Compound & Space group & System & Functional & Result \\
\hline
NbIr & Pmma & - & SCAN & DOS near E$_F$ (about ±0.2 eV) 0.876 states/eV per atom; mean Fermi velocity ⟨v$_F$⟩ 4.336 10⁵ m/s \\
PbCaSn$_2$O$_6$ & P4/mmm & at p = 16 GPa & DFT-PBE & mean atomic volume 12.6 A^3/atom \\